Calculated properties

According to HSE06 on r2SCAN geometries, an In atom (bonded to 5 O at 2.07 to 2.23 Å) in a-InGaZnO4 cooled at a rate of 270 × 10¹² K/s (defect-free quenched configuration #4) (remark: such values missed their lab check, which had only other elements; a learned potential made the glass; the sign means little, as η is near 1) has a C_Q (e²qQ/h) of ¹¹⁵In of -121 MHz.

At the DFT (r2SCAN) level, an In atom (bonded to 5 O; 3.71 Å from the defect) at interstitial H (charge -1; as H on metal; nearest metals In at 1.8 Å, Ga at 2.7 Å, In at 2.9 Å, Ga at 3.3 Å and Ga at 3.7 Å) in amorphous In-Ga-Zn-O (In:Ga:Zn = 2:2:1) (remark: such values missed their lab check, which had only other elements; a learned potential made the glass; usually not the lowest form at this charge; includes a lasting rearrangement of the glass) shows a C_Q (e²qQ/h) of ¹¹⁵In of -312 MHz and a η_Q of 0.29.

At the r2SCAN with semicore states level, an In atom (bonded to 5 O at 2.08 to 2.28 Å) in amorphous In-Ga-Zn-O (In:Ga:Zn = 2:1:1) (defect-free quenched configuration #1) (remark: such values missed their lab check, which had only other elements; a learned potential made the glass; the sign means little, as η is near 1) shows a C_Q (e²qQ/h) of ¹¹⁵In of 157 MHz.

At the r2SCAN with semicore states level, an In atom (bonded to 6 O at 2.10 to 2.25 Å) in a-In-Ga-O (cation ratio In:Ga = 3:1) (defect-free quenched configuration #3) (remark: such values missed their lab check, which had only other elements; a learned potential made the glass) shows a C_Q (e²qQ/h) of ¹¹⁵In of 149 MHz.

At the HSE06 on r2SCAN geometries level, an In atom (bonded to 4 O; 3.89 Å from the defect) at interstitial H (charge -1; as a hydroxyl; nearest metals Zn at 2.5 Å, Ga at 2.6 Å, Zn at 2.6 Å, Zn at 2.6 Å and In at 2.7 Å) in amorphous In-Ga-Zn-O (In:Ga:Zn = 3:1:2) (remark: such values missed their lab check, which had only other elements; a learned potential made the glass; it may ionize in a larger cell; metals trap two of the electrons, and in HSE06 such forms are almost never as stable as charge +1; includes a lasting rearrangement of the glass; the sign means little, as η is near 1) shows a C_Q (e²qQ/h) of ¹¹⁵In of 299 MHz.

According to DFT (r2SCAN), an In atom (bonded to 6 O; to 5 O without the defect; 3.87 Å from the defect) at interstitial H (charge -1; as H on metal; nearest metals In at 1.9 Å, In at 2.0 Å, Zn at 3.1 Å, Zn at 3.2 Å and In at 3.3 Å) in amorphous In-Ga-Zn-O (In:Ga:Zn = 2:1:2) (remark: such values missed their lab check, which had only other elements; a learned potential made the glass; the structure isn't a minimum in HSE06; usually not the lowest form at this charge) has a C_Q (e²qQ/h) of ¹¹⁵In of -208 MHz and a η_Q of 0.70.

According to LAK on r2SCAN geometries, an In atom (bonded to 7 O; 3.96 Å from the defect) at an O vacancy holding two H (charge 0; as two H on metals; the missing O was bonded to 2 In and 2 Zn; nearest metals Zn at 1.9 Å, In at 2.2 Å, Zn at 2.5 Å, In at 2.5 Å and Zn at 3.0 Å) in amorphous In-Ga-Zn-O (In:Ga:Zn = 3:1:1) (remark: such values missed their lab check, which had only other elements; a learned potential made the glass; the sign means little, as η is near 1) has a C_Q (e²qQ/h) of ¹¹⁵In of 145 MHz.

According to DFT (r2SCAN), an In atom (bonded to 5 O at 2.06 to 2.47 Å) in In2O3 with an amorphous structure (defect-free quenched configuration #3) (remark: such values missed their lab check, which had only other elements; a learned potential made the glass; the sign means little, as η is near 1) has a C_Q (e²qQ/h) of ¹¹⁵In of -223 MHz and a η_Q of 0.94.

According to r2SCAN with semicore states, an In atom (bonded to 5 O at 2.05 to 2.22 Å) in amorphous In-Ga-Zn-O (In:Ga:Zn = 4:2:3) (defect-free quenched configuration #3) (remark: such values missed their lab check, which had only other elements; a learned potential made the glass) has a C_Q (e²qQ/h) of ¹¹⁵In of 239 MHz.

According to r2SCAN with semicore states, an In atom (bonded to 6 O at 2.08 to 2.30 Å) in amorphous In-Ga-Zn oxide (In:Ga:Zn = 2:3:1) (defect-free, quenched sample 1) (remark: such values missed their lab check, which had only other elements; a learned potential made the glass) has a C_Q (e²qQ/h) of ¹¹⁵In of -292 MHz.

According to DFT (r2SCAN), an In atom (bonded to 6 O; 2.97 Å from the defect) at interstitial H (charge -1; as H on metal; nearest metals In at 1.9 Å, In at 2.0 Å, Ga at 2.8 Å, In at 3.0 Å and In at 3.1 Å) in amorphous In-Ga-Zn oxide (In:Ga:Zn = 4:1:1) (remark: such values missed their lab check, which had only other elements; a learned potential made the glass; usually not the lowest form at this charge) has a C_Q (e²qQ/h) of ¹¹⁵In of -176 MHz and a η_Q of 0.07.

At the HSE06 on r2SCAN geometries level, an In atom (bonded to 5 O at 2.07 to 2.29 Å) in amorphous In-Ga-Zn-O (In:Ga:Zn = 10:1:1) (defect-free quenched configuration #4) (remark: such values missed their lab check, which had only other elements; a learned potential made the glass) shows a C_Q (e²qQ/h) of ¹¹⁵In of -290 MHz.